Calculated properties

Formula  Case  Functional  Remark  Nuclear quadrupole coupling constant C_Q of ¹⁷O [MHz]
amorphous InGaZnO4 of low density (5.24 g/cm³)  O atom (bonded to 1 In, 1 Ga and 1 Zn; 2.75 Å from the defect) at an O vacancy (charge +2; the missing O was bonded to 1 Ga and 2 Zn; nearest metals Zn at 1.9 Å, Zn at 2.0 Å, Ga at 2.2 Å, Zn at 3.3 Å and Ga at 3.5 Å)  HSE06 on r2SCAN geometries  such values missed their lab check; a learned potential made the glass  6.16